With HSE06 on r2SCAN+rVV10 geometries, we obtain for wurtzite AlN with 33.3% Gd on the cation sublattice ((0001) film, +3% biaxial strain, one Al32Gd16N48 SQS, lowest-barrier unconstrained switching path found, 48 f.u.) (remark: not checked against measurements) an energy barrier for polarization reversal of 25.2 meV per formula unit.
With r2SCAN+rVV10, we obtain for wurtzite AlN with Sc on 25% of the cation sites, with the dopants filling whole columns along c (stress-free, Al36Sc12N48 cell, lowest unconstrained path found for polarization reversal in 48 formula units) (remark: not checked against measurements) an energy barrier for polarization reversal of 76.3 meV per formula unit.
With HSE06 on r2SCAN+rVV10 geometries, we obtain for ZrO2:Al (Pca2₁, 6.25% cation-site substitution, 1.56% of O sites vacant for charge balance) ((001) film, -2% biaxial strain, one Zr30Al2O63 SQS, lowest-barrier unconstrained switching path found, 32 f.u.) (remark: not checked against measurements) an energy barrier for polarization reversal of 32.1 meV per formula unit.
With HSE06 on r2SCAN+rVV10 geometries, we obtain for Gd,Si-codoped polar orthorhombic (Pca2_1) Hf0.5Zr0.5O2 with Gd on 12.5% and Si on 6.25% of the cation sites and compensating vacancies on 3.12% of the O sites (zero stress, one Hf13Zr13Gd4Si2O62 SQS supercell, best unconstrained minimum-energy path found for switching 32 f.u.) (remark: not checked against measurements; a more distorted form of the stress-free polar phase is lower) an energy barrier for polarization reversal of 84.5 meV per formula unit.